vdW-DF-cx run on orthorhombic GdMnO3 finished: heat of formation = -2.76 eV/atom